Task: estimate the PBE+D3(BJ) result for Hf<sub>2</sub>TiSe<sub>6</sub> [P-3m1, #164] (on the lattice of Hf2ZrSe6).
Answer: elastic tensor component C<sub>44</sub> 11.66 GPa

Q: What does SevenNet-l3i5 (machine-learned potential) give for Pb<sub>2</sub>AlTaO<sub>6</sub> [P4/mmm, #123]?
A: The elastic tensor component C<sub>44</sub> is 96.18 GPa.

Task: estimate the MACE-MPA-0 (machine-learned potential) result for Ir<sub>8</sub>GeSi<sub>7</sub> [R3, #146].
Answer: elastic tensor component C<sub>44</sub> 98.52 GPa, Hill-averaged Poisson ratio 0.331, v<sub>L</sub> (polycrystal) 5.452 km s⁻¹, transverse acoustic velocity v<sub>T</sub> in polycrystalline form 2.738 km s⁻¹ and Debye temperature from elastic constants 385.1 K

Q: What does MACE-MPA-0 (machine-learned potential) give for Ga<sub>2</sub>AlSbAs<sub>2</sub> [P3m1, #156]?
A: The elastic tensor component C<sub>44</sub> is 24.10 GPa, the Hill-averaged Poisson ratio is 0.291, the Vickers hardness (empirical model) is 4.061 GPa, the v<sub>L</sub> (polycrystal) is 4.406 km s⁻¹, the transverse acoustic velocity v<sub>T</sub> in polycrystalline form is 2.391 km s⁻¹ and the Debye temperature from elastic constants is 268.9 K.

Task: estimate the SevenNet-0 (machine-learned potential) result for Ca<sub>2</sub>Al<sub>3</sub>As<sub>3</sub> [P4mm, #99].
Answer: elastic tensor component C<sub>44</sub> 3.56 GPa

Q: What does PET-MAD-S 1.6 (machine-learned potential) give for GaAlAs<sub>2</sub> [P3m1, #156]?
A: The elastic tensor component C<sub>44</sub> is 32.46 GPa.

Task: estimate the PET-OMat-S+D3(BJ) (machine-learned potential) result for MgSnN2 [R-3m].
Answer: elastic tensor component C<sub>44</sub> 101.7 GPa, Hill-averaged Poisson ratio 0.207, v<sub>L</sub> (polycrystal) 7.157 km s⁻¹, transverse acoustic velocity v<sub>T</sub> in polycrystalline form 4.349 km s⁻¹ and Debye temperature from elastic constants 639.4 K

Q: What does PET-OMAD-S (machine-learned potential) give for BaHfAg2Sb4 [P4mm]?
A: The elastic tensor component C<sub>44</sub> is 30.08 GPa.

Task: estimate the MACE-MPA-0 (machine-learned potential) result for CaMg4Mn [P-6m2].
Answer: elastic tensor component C<sub>44</sub> 6.12 GPa

Task: estimate the DFT (r2SCAN) result for MoPb<sub>2</sub> [P6<sub>2</sub>22, #180].
Answer: elastic tensor component C<sub>44</sub> 47.13 GPa, Hill-averaged Poisson ratio 0.307, v<sub>L</sub> (polycrystal) 3.514 km s⁻¹, transverse acoustic velocity v<sub>T</sub> in polycrystalline form 1.853 km s⁻¹ and Debye temperature from elastic constants 219.9 K

Q: What does MACE-MPA-0 (machine-learned potential) give for Fe<sub>2</sub>CoPt [P4mm, #99]?
A: The elastic tensor component C<sub>44</sub> is 111.1 GPa, the Hill-averaged Poisson ratio is 0.326, the v<sub>L</sub> (polycrystal) is 5.054 km s⁻¹, the transverse acoustic velocity v<sub>T</sub> in polycrystalline form is 2.570 km s⁻¹ and the Debye temperature from elastic constants is 365.6 K.

Task: estimate the EAM (force field) result for PtAl<sub>7</sub> [R-3m, #166] (remark: doubtful: it relaxed to a cell whose proportions differ from the given one's by over 8%).
Answer: elastic tensor component C<sub>44</sub> 30.92 GPa, Hill-averaged Poisson ratio 0.329, v<sub>L</sub> (polycrystal) 5.154 km s⁻¹, transverse acoustic velocity v<sub>T</sub> in polycrystalline form 2.604 km s⁻¹ and Debye temperature from elastic constants 344.3 K

Q: What does MACE-MPA-0 (machine-learned potential) give for TiTaNbCo<sub>9</sub> [P4mm, #99]?
A: The elastic tensor component C<sub>44</sub> is 140.7 GPa.

Task: estimate the PET-OMat-S (machine-learned potential) result for Mn<sub>2</sub>NiO<sub>3</sub> [P-3m1, #164].
Answer: elastic tensor component C<sub>44</sub> 69.68 GPa, Hill-averaged Poisson ratio 0.292, v<sub>L</sub> (polycrystal) 6.776 km s⁻¹, transverse acoustic velocity v<sub>T</sub> in polycrystalline form 3.670 km s⁻¹ and Debye temperature from elastic constants 552.0 K

Task: estimate the MACE-MPA-0 (machine-learned potential) result for RuZrMo<sub>4</sub>N<sub>6</sub> [P3m1, #156].
Answer: elastic tensor component C<sub>44</sub> 132.8 GPa

Q: What does PET-MAD-S 1.6 (machine-learned potential) give for InGaN2 [P4/mmm] (on the lattice of InScN2)?
A: The elastic tensor component C<sub>44</sub> is 145.9 GPa.

Q: What does GFN1-xTB (tight binding) give for In<sub>2</sub>AlP<sub>3</sub> [I-4m2, #119]?
A: The elastic tensor component C<sub>44</sub> is 35.60 GPa, the Hill-averaged Poisson ratio is 0.325, the Vickers hardness (empirical model) is 4.204 GPa, the v<sub>L</sub> (polycrystal) is 5.218 km s⁻¹, the transverse acoustic velocity v<sub>T</sub> in polycrystalline form is 2.659 km s⁻¹ and the Debye temperature from elastic constants is 305.1 K.

Q: What does DFT (LDA) give for CuAu-I-type Ga<sub>2</sub>AsSb?
A: The elastic tensor component C<sub>44</sub> is 47.57 GPa, the Hill-averaged Poisson ratio is 0.248, the Vickers hardness (empirical model) is 5.750 GPa, the v<sub>L</sub> (polycrystal) is 4.509 km s⁻¹, the transverse acoustic velocity v<sub>T</sub> in polycrystalline form is 2.610 km s⁻¹ and the Debye temperature from elastic constants is 295.1 K.

Q: What does PET-OMAD-S (machine-learned potential) give for Zr<sub>5</sub>HfCN<sub>5</sub> [P3m1, #156]?
A: The elastic tensor component C<sub>44</sub> is 175.5 GPa.

Task: estimate the PBE+D3(BJ) result for TiPtSSe<sub>3</sub> [P3m1, #156].
Answer: elastic tensor component C<sub>44</sub> 23.73 GPa, free-carrier plasma energy averaged over all directions 1.775 eV, ab-plane unscreened plasma frequency 1.996 eV, bare c-axis plasma frequency ω<sub>p</sub>,c 1.218 eV, direction-averaged ρλ 41.99 10⁻¹⁶ Ω m² and basal-plane resistivity scaling figure of merit (ρ<sub>0λ</sub>) 32.38 10⁻¹⁶ Ω m²

Task: estimate the PET-MAD-S 1.6 (machine-learned potential) result for Nb<sub>4</sub>CN<sub>3</sub> [P-3m1, #164].
Answer: elastic tensor component C<sub>44</sub> 176.6 GPa

Q: What does SevenNet-0 (machine-learned potential) give for Sn<sub>3</sub>Ge<sub>4</sub>Se<sub>4</sub>Te<sub>3</sub> [R3m, #160]?
A: The elastic tensor component C<sub>44</sub> is 14.57 GPa, the Hill-averaged Poisson ratio is 0.305, the v<sub>L</sub> (polycrystal) is 3.094 km s⁻¹, the transverse acoustic velocity v<sub>T</sub> in polycrystalline form is 1.640 km s⁻¹ and the Debye temperature from elastic constants is 179.6 K.

Task: estimate the PET-OMAD-S (machine-learned potential) result for TiAl3-type Pd<sub>3</sub>In [I4/mmm, #139] (started as I4/mmm (form 2)).
Answer: elastic tensor component C<sub>44</sub> 83.01 GPa, E − E(I4/mmm, form 1) -0.970 meV atom⁻¹, Hill-averaged Poisson ratio 0.360, v<sub>L</sub> (polycrystal) 4.441 km s⁻¹, transverse acoustic velocity v<sub>T</sub> in polycrystalline form 2.079 km s⁻¹ and Debye temperature from elastic constants 278.6 K

Task: estimate the PET-MAD-S 1.6 (machine-learned potential) result for Sn<sub>6</sub>GeSi<sub>9</sub> [R3m, #160].
Answer: elastic tensor component C<sub>44</sub> 26.29 GPa, Hill-averaged Poisson ratio 0.278, Vickers hardness (empirical model) 4.869 GPa, v<sub>L</sub> (polycrystal) 4.990 km s⁻¹, transverse acoustic velocity v<sub>T</sub> in polycrystalline form 2.765 km s⁻¹ and Debye temperature from elastic constants 311.4 K